First-principles data

When SrPt2As2 in P21/c (r2SCAN structure, axes b < c < a) is calculated with LAK + Boltzmann transport with a constant mean free path (remark: not checked against measurements), the transverse orbital magnetoresistance Δρ/ρ (averaged over three axes, with field times mean free path at 100 T nm) is 5.5 %, the transverse orbital magnetoresistance Δρ/ρ (averaged over three axes, with field times mean free path at 1000 T nm) is 110 %, the longitudinal orbital magnetoresistance Δρ/ρ (averaged over three axes, with field times mean free path at 100 T nm) is 3.0 % and the longitudinal orbital magnetoresistance Δρ/ρ (averaged over three axes, with field times mean free path at 1000 T nm) is 38 %.